According to r2SCAN meta-GGA, an O atom (bonded to 2 In and 2 Zn; to 2 In and 1 Zn without the defect; 3.14 Å from the defect) at an O vacancy holding one H (charge +1; as H on metal; the missing O was bonded to 1 In, 1 Ga and 1 Zn; nearest metals In at 1.9 Å, Ga at 2.3 Å, Zn at 2.4 Å, In at 2.8 Å and In at 3.4 Å) in a-InGaZnO₄ (remark: not checked against measurements; a learned potential made the glass; without the cell's charged background, about 0.2 eV higher per unit of positive charge; with the core hole its sign may differ) has a ΔE_B(O 1s, initial state) with respect to the pristine-film O average of -0.23 eV and an initial-state O 1s core-level binding energy shift relative to the same atom in the defect-free structure of 0.23 eV.